DFT results

AlAs (space group F-43m), under [221] uniaxial tensile stress
functional: PBEsol
remark: not checked against measurements
engineering strain at the peak of the tensile stress–strain curve: 20 %